Computed values

Al3Sc (space group Pm-3m) (L12 structure, in tension along [210], other stresses relaxed) was studied in DFT-r2SCAN, where its ΔV/V$_{0}$ at 1% tensile strain equals 0.7 %, its ΔV/V$_{0}$ at 2.5% tensile strain equals 1.7 %, its ΔV/V$_{0}$ at 5% tensile strain equals 3.3 %, its ΔV/V$_{0}$ at 7.5% tensile strain equals 4.6 %, its ΔV/V$_{0}$ at 10% tensile strain equals 5.9 % and its ΔV/V$_{0}$ at 12.5% tensile strain equals 7.2 %.